formula	symmetry	case	theory	result
YRhZn3Cd	R3m, no. 160	-	SOGGA	transverse sound velocity vt of the polycrystalline aggregate 2.661 km/s; θD from the mean sound velocity 348.7 K
YNiSi	I41md, no. 109	point defect Cu(Ni), 1-in-10 replacement	PET-OMat-S (machine-learned potential)	ΔE_sub 0.45 eV
Ti2MoAu	P4/mmm, no. 123	-	MACE-MPA-0 (machine-learned potential)	ΔEf -0.36 eV per atom
TaTiNb5V5	P2/m	-	r2SCAN	mean separation ⟨d⟩ between tantalum and its 14 closest neighbors 2.958 Å; mean separation ⟨d⟩ between titanium and its 14 closest neighbors 2.904 Å